Simulation summary

The reaction C2H5S* + H2O → C2H6S + OH* at a full inhibitor layer of diethyl sulfide (bound by Et2S → C2H5S* + C2H5*; 2.5 per nm²) on bare Ru(0001) (1.57 nm² cell, gas at 10 Pa) was studied in transition-state theory on r²SCAN+rVV10 (remark: this method missed its lab check on layers' densities and losses; the loss may only thin the layer; the reference surface relaxed to a lower form), where its log10(r_net / s⁻¹) per site at 150 °C, competing reactions neglected equals -15.7, its log10(r_net / s⁻¹) per site at 250 °C, competing reactions neglected equals -11.6, its log10(r_net / s⁻¹) per site at 350 °C, competing reactions neglected equals -8.8 and its log10(r_net / s⁻¹) per site at 450 °C, competing reactions neglected equals -6.8.

Within transition-state theory on r²SCAN+rVV10, the reaction O-H* + Co(iPr-amd)2 → O-Co(iPr-amd)* + HiPr-amd (Co(iPr-amd)2 = bis(N,N'-diisopropylacetamidinato)cobalt) at a full inhibitor layer of (dimethylamino)trimethylsilane (bound by SiMe3(NMe2) + H* → SiC3H9* + C2H7N; 0.7 per nm²) on methylated a-SiO2 slab modeling SiOCH, bearing 2.8 Si-CH3 groups and 1.4 OH groups per nm² (surface cell area 1.45 nm², p = 10 Pa) (remark: not checked against measurements; from a constrained structure, not a true saddle; its electronic state is in doubt; one patch of a glass that a learned potential made; the slab may have a lower form; with estimated vibrations) is found to have a log10(r_net / s⁻¹) per site at 150 °C, competing reactions neglected of -3.0, a log10(r_net / s⁻¹) per site at 250 °C, competing reactions neglected of -2.0 and a log10(r_net / s⁻¹) per site at 350 °C, competing reactions neglected of -1.6.